DFT results

## cyclo-C(CH3)(NCH3)N(CH3)SiH adsorbed on Ni(111)
rev-vdW-DF2 results
remark: some starts fell apart, so it may be short-lived
minimum bond length from adsorbed-species nitrogen to surface nickel: 1.94 angstrom
minimum bond length from adsorbed-species carbon to surface nickel: 2.04 angstrom
minimum bond length from adsorbed-species silicon to surface nickel: 2.11 angstrom
minimum bond length from adsorbed-species hydrogen to surface nickel: 1.57 angstrom
maximum C–N bond distance in the adsorbate: 1.48 angstrom
C-C bond length of the adsorbed species: 1.52 angstrom